Formula & Space group & Case & Method & Remark & Result \\
\hline
β-Si3N4 & P63/m & Ge on Si's site next to Ge on Si's site, charge -1, spin 1/2, about C1 symmetry, nucleus: Si with 4 N at 1.66 to 1.74 Å, 3.07 Å from the atom with the most spin & r2SCAN on HSE06 geometries & this charge is never the stable one & site spin magnetisation (Voronoi-cell integration) 0.031 electrons \\
hydroxylated (001) surface of monoclinic ZrO$_{2}$ with 7.5 bridging OH groups per nm² & - & loss peak (mostly the bend of OH bonded to two Zr) in the infrared difference spectrum (after less before, reacting groups only, field normal to the surface, 20 cm-1 line width) of the step O-H* + MoO2Cl2 → O-MoO2Cl* + HCl, 1.1 nm² surface cell & r2SCAN+rVV10 & not checked against measurements; the product may have lower forms & decrease in IR intensity per cell (single-line equivalent, matched by peak height) 5.5 km/mol \\
SF6 adsorbed on amorphous HfO2 with 6.7 F per nm² & - & coverage 0.84 per nm², intact & ωB97M-V//r2SCAN+rVV10 & not checked against measurements; one small patch, and a learned potential made the glass; the surface is metastable, as it has a lower form & binding energy to the surface (negative if bound) -0.54 eV \\
the aqueous cleavage of the Si-Si bond of Si(OH)3-Si(SiH3)3 (a cluster model of silicon) by HF2⁻ & - & 3 further explicit waters, etchant at 1 mol/L, associative path & LC-ωPBE-D3(BJ)/SMD//B3LYP-D4 & this method missed its lab check; the change with temperature is unreliable & log10 of the reaction rate per bond in 1/s from the Eyring equation at 80 °C with 1 M etchant 2.5 \\
NH$_{2}$-functionalized (101) face of α-cristobalite SiO$_{2}$ (4.9 groups/nm²) & - & band of the Si-N stretch of NH2 bonded to Hf and Si (2 modes per cell) at the reacting site after the step N-H* + HfCl4 → N-HfCl3* + HCl, 1.6 nm² surface cell & r2SCAN+rVV10 & one of several forms of this termination; the product may have lower forms & avg. bond length (stretching bonds) 1.740 Å; longitudinal Cartesian force constant between the bonded atoms 18.2 eV/Å² \\
AlN & - & zirconium–calcium complex (Zr$_\text{Al}$–Ca$_\text{Al}$), charge -1, spin 1/2, about Cs symmetry, nucleus: Zr with 5 N at 2.07 to 2.73 Å, part of the defect and with the most spin & r2SCAN on HSE06 geometries & - & site spin magnetisation (Voronoi-cell integration) 0.514 electrons \\
N3≡Ga• dangling bond near the SiO$_{2}$/GaN polar-face interfaces & - & 0.7 Å into the GaN from interface 1, the Ga face, (0001), of GaN against SiO2, total charge 0, reaction: among the atoms of Ga-H + HF, a step that breaks Ga-H and F-H and forms Ga-F, Ga-H and H-H & HISS + transition-state theory with a kT/h prefactor & one path at one site in one model; a more direct path may be much lower; an end point may not be fully relaxed; the path dips below its start; r2SCAN's zero-point terms may not suit the hybrids; not checked against measurements & log₁₀ of the forward reaction rate (s⁻¹) including zero-point energy at 125 °C 10.7; log₁₀ of the forward reaction rate (s⁻¹) including zero-point energy at 400 °C 11.8 \\
[WF(OH)$_{3}$(H$_{2}$O)$_{2}$] (solvent: water) & - & distorted-octahedral geometry, triplet state & B3LYP-D4/C-PCM with no outer waters & - & highest vibrational wavenumber in the harmonic approximation 3821 cm^-1 \\
amorphous oxide with a metal composition of In:Ga:Zn = 1:1:2 & - & In atom (neighbours O at 2.08, 2.11, 2.17, 2.18, 2.26 and 2.28 Å; nearest metal In at 3.09 Å; 2.71 Å from the defect) at interstitial H (charge +1; as a hydroxyl; nearest metals In at 2.7 Å, In at 2.8 Å, Zn at 2.9 Å, Zn at 2.9 Å and Ga at 3.1 Å) & LAK on r2SCAN geometries & such values missed their lab check, which had only other elements; a learned potential made the glass & ¹¹⁵In NMR quadrupolar coupling parameter C_Q -98 MHz; EFG tensor asymmetry 0.53 \\
AbC CbA-stacked antiparallel heterobilayer of MgBr$_{2}$ (top) and HfSe$_{2}$ (bottom) & - & site letters run upward, cations lowercase and anions uppercase, layers constrained to equal in-plane lattice constants & optB86b-vdW & not checked against measurements & electrostatic potential jump from the vacuum below to the vacuum above 110.1 mV \\
unfunctionalized TiC(100) & - & ordered monolayer of the thiol C4H10S (R-SH → RS* + ½ H2, R = butyl), areal density 5.36 nm⁻², 1-molecule supercell & rev-vdW-DF2 & this kind of calculation missed its lab check; such tilts were far too large & off-normal tilt of the molecular chains 24 deg \\
tetragonal rutile SnO$_{2}$ & - & nickel substituting for tin (Ni$_\text{Sn}$), charge -2, spin 1, about D2h symmetry, nucleus: Sn with 6 O at 2.01 to 2.10 Å, 3.14 Å from the atom with the most spin, mean of 2 alike & r2SCAN on HSE06 geometries & - & site spin magnetisation (Voronoi-cell integration) 0.001 electrons \\